First-principles data

* VRhTe in F-43m: PBEsol magnetic moment per atom 0.67 μB/atom
* Re2Co2Pd2GaAl in P-4m2: r²SCAN+rVV10 volume per atom 13.5 Å³/atom
* Ba2Pd4AuBi3 in P-4m2, on the lattice of Ba2Pd4AuSb3: r2SCAN mean nearest-neighbour distance 2.862 Å, mean radius of the first coordination shell around the bismuth site 2.713 Å
* FeCo4Pt in P6/mmm, shear strain of +3% between the [0001] and [11-20] directions: HSE06 magnetic moment per atom 1.88 μB/atom